First-principles data

## ZnTiO<sub>3</sub> (space group #36)
PBEsol results
bulk modulus B: 160 GPa

## RbAgC<sub>2</sub> (space group #123)
PBEsol results
bulk modulus B: 31 GPa

## Nb<sub>3</sub>Ge<sub>2</sub> (space group #127)
PET-OMat-S (machine-learned potential) results
bulk modulus B: 174 GPa

## InAl<sub>4</sub>As<sub>3</sub>Sb<sub>2</sub> (space group #8)
PBEsol results
bulk modulus B: 61 GPa

## Co<sub>3</sub>PtCu<sub>8</sub>Al<sub>2</sub> (space group #6)
EAM (force field) results
bulk modulus B: 122 GPa

## Pt9Li2Ag (space group P-3m1)
MACE-MPA-0 (machine-learned potential) results
bulk modulus B: 178 GPa

## V3WCr (space group C2/m)
PET-OMat-S (machine-learned potential) results
bulk modulus B: 209 GPa

## TiIr2In (space group P4/mmm)
MACE-MPA-0 (machine-learned potential) results
bulk modulus B: 186 GPa

## TiV<sub>4</sub>Cr (space group #12)
PBEsol results
bulk modulus B: 185 GPa

## Sr<sub>4</sub>Zn (space group #139)
r2SCAN results
bulk modulus B: 16 GPa

## HfFe<sub>4</sub>Ge<sub>2</sub> (space group #136)
PBEsol results
bulk modulus B: 204 GPa

## RhNiSi<sub>2</sub> (space group #99)
HSE06 results
remark: doubtful: the cell is unstable against strain in DFT
bulk modulus B: 208 GPa